r²SCAN+rVV10 predicts that C18H20N8O2Pd [P-1] has a volume of 9.4 Å³ per atom.